First-principles data

rev-vdW-DF2 run on O3 on (111)-oriented iridium with a preadsorbed MeCp density of 1.2 × 10¹⁴ cm⁻², supercell area of 1.61 nm² (remark: an adsorbed state may be short-lived; it may split as it lands) finished: minimum adsorbate–surface O–Ir distance = 1.99 Å, max. O-O bond length (adsorbate) = 1.48 Å
HSE run on zinc-blende GaP [F-43m], interstitial Ga, charge +2, spin 1/2, about Td symmetry, nucleus: P with 4 Ga at 2.35 to 2.36 Å, 9.74 Å from the atom with the most spin, mean of 12 alike (remark: the isotropic part lacks core polarization) finished: A_iso(³¹P) = 5.41 MHz, ³¹P anisotropic hyperfine coupling constant b (A∥ = a + 2b) = 0.83 MHz
r2SCAN with HSE06 band edges run on tetragonal ordered Ge0.25Si0.75 [No. 115], Pd_Ge defect, ordered alloy (remark: this method missed its lab check on levels) finished: E_ZPL (electron capture, initial charge +1) = 0.68 eV, relaxation energy E_rel (electron capture, initial charge +1) = 0.14 eV, avg. phonon energy (e⁻ capture at q = +1) = 30 meV, lower bound on the electron–phonon coupling strength (Huang–Rhys S) for electron capture at defect charge +1 = 4.6, classical barrier for nonradiative electron capture in the +1 charge state = 0.52 eV, PL FWHM (300 K, electron capture, initial charge +1) = 0.21 eV
PBE0-D3(BJ)//ωB97X-D3(BJ) run on gas-phase electron-impact dissociative ionization e + CHF=CF → CHFC⁺ + F + 2e, parent molecule: 1,2-difluorovinyl radical (remark: not checked against measurements) finished: thermochemical onset at 0 K = 15.50 eV
HSE06 ΔSCF on r2SCAN+rVV10 geometries run on bare monoclinic-phase HfO2 (-111) substrate, O atom (in ClMoO2; bonded to Mo, and to Hf of the surface; O-Mo 1.76 Å, O-surface Hf 2.29 Å) of the adsorbed product of the step MoO2Cl2 → MoO2Cl* + Cl*, adsorbed at an areal density of 0.76/nm² (remark: not checked against measurements; the product may have lower forms) finished: O 1s binding energy shift relative to O bonded to Mo in gas-phase MoO2Cl2 = -1.83 eV
r²SCAN run on Cl at the Σ5 (210)[001] symmetric tilt grain boundary in bcc Mo, substituting on the most open Mo site, one solute atom per 0.89 nm² (remark: this method missed its lab check; the solute relaxes over 1 Å off that site) finished: solute binding energy relative to a substitutional site in bulk Mo, negative if bound = -1.36 eV
GGA-PBEsol run on 3C-SiC [No. 216], O_C defect, in the q = +2 charge state finished: direction-independent on-site spring constant k of oxygen = 8.1 eV/Å²
HSE06 on r2SCAN geometries run on In2O3 (amorphous), O atom (bonded to 3 In; 2.97 Å from the defect) at an O vacancy (charge +2; the missing O was bonded to 4 In; nearest metals In at 2.0 Å, In at 2.4 Å, In at 2.5 Å, In at 2.7 Å and In at 3.2 Å) (remark: such values missed their lab check; a learned potential made the glass; includes a lasting rearrangement of the glass) finished: ¹⁷O quadrupolar coupling constant C_Q = 5.33 MHz
RPBE//rev-vdW-DF2 run on CH2CHCHC* → CHCHCHC* + H* on W(110) (remark: not checked against measurements) finished: energy change of the surface reaction, each species adsorbed on its own = -0.79 eV
r2SCAN+rVV10 run on free-standing (100) slab of nonpolar orthorhombic (Pbcn) ZrO2 with 6 cation layers, ε∥ = +3% (biaxial), both faces clean, (hkl) in the 5.0 × 5.6 × 5.2 Å setting (remark: this method missed its lab check; the Pbcn crystal isn't quite a minimum) finished: relative change in interlayer spacing from the bulk value for cation layers 1 and 2 (layer 1 at the surface, mean of the two faces) = -0.6 %, relative change in interlayer spacing from the bulk value for cation layers 2 and 3 (layer 1 at the surface, mean of the two faces) = 0.1 %, relative change in interlayer spacing from the bulk value for cation layers 3 and 4 (layer 1 at the surface, mean of the two faces) = -0.1 %
PBE0-D3(BJ)//ωB97X-D3(BJ) run on gas-phase dissociation SiMe2(SiH3) → SiMe(SiH3) + CH3 (remark: not checked against measurements) finished: bond dissociation energy at 0 K = 2.99 eV
binary-encounter-Bethe (BEB) theory on Hartree-Fock orbitals with an ωB97M-V threshold run on gaseous ZnBr, name: zinc monobromide (remark: not checked against measurements) finished: total electron-impact ionization cross section Q_ion(10 eV) = 0.170 Å², total electron-impact ionization cross section Q_ion(12 eV) = 0.770 Å², total electron-impact ionization cross section Q_ion(15 eV) = 2.17 Å², total electron-impact ionization cross section Q_ion(20 eV) = 3.97 Å², total electron-impact ionization cross section Q_ion(30 eV) = 5.95 Å², total electron-impact ionization cross section Q_ion(50 eV) = 7.25 Å²
HSE06-D3(BJ)//r2SCAN+rVV10 run on amorphous InGaZnO4 with 6.9 OH per nm², reaction [C6H6N]* + Hf(NMe2)4 → NMe2* + [C6H6N]Hf(NMe2)3 (Hf(NMe2)4 = tetrakis(dimethylamido)hafnium) at a full inhibitor layer of aniline (bound by aniline + OH* → C6H6N* + H2O; 4.3 per nm²), less one molecule per cell,, 1.16 nm² cell (remark: not checked against measurements; may be too low, as electrons probably enter the slab's coarsely sampled conduction band; one patch of a glass that a learned potential made; the slab has a lower form) finished: reaction energy from the separated reactants to the adsorbed products = 0.28 eV, net reaction energy with reactants and products at infinite separation = 0.58 eV
a collision-limit estimate on ωB97M-V//PBE0-D3(BJ) run on the gas-phase reaction IrCp(CO)(N2) → IrCp(CO) + N2 (remark: not checked against measurements; a ground state's spin is unsure) finished: log10 of an upper bound on the high-pressure rate constant in s⁻¹ at 200 °C = 5.0, log10 of an upper bound on the high-pressure rate constant in s⁻¹ at 300 °C = 7.2, log10 of an upper bound on the high-pressure rate constant in s⁻¹ at 400 °C = 8.8
rev-vdW-DF2//PBE0-D3(BJ) run on the gas-phase reaction Al(N(CH3)2)2Br → AlH(N(CH3)2)Br + CH3NCH2 (remark: the same calculation in ωB97M-V missed its lab check on main-group barriers) finished: ΔH‡(298 K), single step = 152.6 kJ mol⁻¹
r2SCAN-D4//ωB97X-D3(BJ) run on gas-phase ion-pair formation e⁻ + Sn(OH)(dmap) → Sn(dmap)⁺ + OH⁻ + e⁻, dmap: 1-dimethylamino-2-propoxo (remark: not checked against measurements) finished: thermochemical onset at 0 K = 7.86 eV